Computed values

Nb2O5 (C2/c, #15) by HSE06 → calculated band gap 3.27 eV [measured: Nb2O5 (phase not stated): band gap 3.4 eV (n-type)]
Y3AgO6 (P-1) by r2SCAN → energy of formation -2.96 eV per atom